| crystal | space group | case | functional | remark | result |
|---|---|---|---|---|---|
| orthorhombic GaS₅ScSr₂ | #36 | Ga-site Mg | r2SCAN with HSE06 band edges | - | unpaired-spin count for q = +1 0.00; unpaired-spin count for q = 0 1; unpaired-spin count for q = -1 0.00 |
| C14H10N6S4Zn | P21212 | N vacancy, site 4c at 0.11 0.05 0.4, in equilibrium with the phases into which the crystal would decompose | r2SCAN+rVV10 with HSE06 band edges | further charges may be stable | charge-state +1 formation energy (E_F at the VB maximum) 1.13 eV; charge-state 0 formation energy (E_F at the VB maximum) 2.23 eV |
| orthorhombic O₃SnSr | #62 | Sr-site Li | r2SCAN with HSE06 band edges | - | zero-phonon line (ZPL) for electron capture at q = 0 2.78 eV; relaxation energy for electron capture in charge state 0 0.95 eV; mean phonon energy E_ph for capture of an electron by the 0 charge state 51 meV; lower bound on the Huang–Rhys factor S for electron capture in charge state 0 18.8; configuration-coordinate crossing-point barrier for electron capture by the 0 charge state 0.88 eV; E_em (radiative e⁻ capture, initial charge 0) 1.83 eV |
| hexagonal Rb₂S₂ | #189 | S-site O, Wyckoff position 2e (0, 0, 0.32), at the chemical potential limit most favorable to the defect | r2SCAN+rVV10 with HSE06 band edges | - | charge-state +1 formation energy (E_F at the VB maximum) 0.66 eV; charge-state 0 formation energy (E_F at the VB maximum) 1.55 eV; charge-state -1 formation energy (E_F at the VB maximum) 4.57 eV; charge-state -2 formation energy (E_F at the VB maximum) 7.08 eV |
| DyCo₀.₇₅Ru₀.₂₅Si | #62 | random mixed crystal | r2SCAN | - | average volume per atom 16.8 Å³/atom |
| beta-Ga₂O₃ | - | complex formed by Ga-site Si and an O vacancy | r2SCAN | Si_Ga–v_O(+3) has rearranged away from the named sites | pairing energy (positive = bound) for Si_Ga⁺¹ + V_O⁺² ⇌ (Si_Ga-V_O)⁺³ -0.53 eV |
| monoclinic ordered In₀.₂₅Ga₀.₇₅N | #8 | antisite N on the In sublattice | r2SCAN with HSE06 band edges | - | emission FWHM at room temperature for hole capture in charge state 0 0.39 eV |
| tetragonal CuLaNiSi₂(001) surface | #129 | La termination above Si | r2SCAN | - | work function φ 2.28 eV |
| SrLaAuTe2S | Cmcm | (130) surface, ending in Au over S, from the bulk band edges | r2SCAN+rVV10 | - | IP 4.47 eV |
| Rb2ZnH4 | Pnma | interstitial Zn | r2SCAN with HSE06 band edges | - | (+1/+2) thermodynamic transition level above the valence band edge 2.37 eV; (+1/+2) thermodynamic transition level below the conduction band edge 2.83 eV; (0/+1) thermodynamic transition level above the valence band edge 2.38 eV; (0/+1) thermodynamic transition level below the conduction band edge 2.81 eV; (-1/0) thermodynamic transition level above the valence band edge 4.67 eV; (-1/0) thermodynamic transition level below the conduction band edge 0.52 eV |
| Ti3P | P42/n | (110) surface, ending in 2 Ti over TiP | r2SCAN | - | outward shift δz of outer Ti atoms with respect to mid-slab -0.19 Å |
| Cu2SiTe3 | Cc | F on Te's site, site 4a at 0.38 0.08 0.13, in the growth that favours it most | r2SCAN+rVV10 with HSE06 band edges | - | charge-state -1 formation energy (E_F at the VB maximum) 2.56 eV |